Calculated properties

## DyNiGe (Pnma)
r²SCAN results
resistivity × MFP, worst axis: 22.0 ×10⁻¹⁶ Ω m²

## Re2N (P63/mmc)
r²SCAN results
resistivity × MFP, worst axis: 13.1 ×10⁻¹⁶ Ω m²

## SrPd4In2 (I4/mcm)
r²SCAN results
resistivity × MFP, worst axis: 19.1 ×10⁻¹⁶ Ω m²

## La3AlSe2 (Immm)
r2SCAN+rVV10 results
resistivity × MFP, worst axis: 53.1 ×10⁻¹⁶ Ω m²

## Sr6P3O (Cmc21)
r2SCAN+rVV10 results
resistivity × MFP, worst axis: 153 ×10⁻¹⁶ Ω m²
current spin polarisation P: 38 %

## La6AgIn2 (P-62m)
r²SCAN results
resistivity × MFP, worst axis: 49.6 ×10⁻¹⁶ Ω m²
current spin polarisation P: 6 %

## GdCoSi2 (Cmcm)
r²SCAN results
resistivity × MFP, worst axis: 39.8 ×10⁻¹⁶ Ω m²

## Ca8Ag2Sn (C2/m)
r²SCAN results
resistivity × MFP, worst axis: 46.7 ×10⁻¹⁶ Ω m²

## MoNi6Zn (P4/mmm)
r²SCAN results
resistivity × MFP, worst axis: 40.1 ×10⁻¹⁶ Ω m²

## MgZn7Ga12 (R-3)
r²SCAN results
resistivity × MFP, worst axis: 13.0 ×10⁻¹⁶ Ω m²

## Ba2Ni3 (P-3m1)
r2SCAN+rVV10 results
resistivity × MFP, worst axis: 43.5 ×10⁻¹⁶ Ω m²
current spin polarisation P: 1 %

## Ba2Pd (Pnma)
r²SCAN results
resistivity × MFP, worst axis: 63.9 ×10⁻¹⁶ Ω m²

## Pt3AgZn4 (Pmmm)
r²SCAN results
resistivity × MFP, worst axis: 15.2 ×10⁻¹⁶ Ω m²

## Rh5Pt12Ag (C2/m)
r²SCAN results
resistivity × MFP, worst axis: 10.8 ×10⁻¹⁶ Ω m²
current spin polarisation P: 33 %

## Y2Ni2Ge3 (Cmcm)
r²SCAN results
resistivity × MFP, worst axis: 39.9 ×10⁻¹⁶ Ω m²

## GdYW2Si2C (Cm)
r²SCAN results
resistivity × MFP, worst axis: 42.4 ×10⁻¹⁶ Ω m²